DFT results

Q: What does HSE06 on r2SCAN geometries give for an In atom (neighbours O at 2.11, 2.14, 2.17, 2.20 and 2.26 Å; nearest metal In at 3.22 Å; 4.85 Å from the defect) at an O vacancy (charge +1; the missing O was bonded to 2 In, 1 Ga and 1 Zn; nearest metals Ga at 1.7 Å, In at 2.4 Å, Zn at 2.6 Å, In at 2.8 Å and Zn at 3.2 Å) in amorphous InGaZnO4 (remark: a learned potential made the glass; this form is never the stable one in HSE06)?
A: The site-projected s spin magnetisation (PAW sphere) is 0.004 electrons, the on-site p spin magnetisation within the PAW radius is 0.002 electrons and the d-projected spin population within the atomic PAW sphere is 0.000 electrons.